Simulation summary

Calculations on a neutral Pb-on-Sn antisite in PbSnSeTe (P2/m) (32-atom cell) with HISS (remark: doubtful: the cells may differ in a second way, such as a distortion that only some of them made, so their differences needn't come from the stated change) yield a calculated largest eigenvalue gap in the neighborhood of the Fermi level of 0.394 eV and a calculated energy gap between occupied and unoccupied states of 0.394 eV.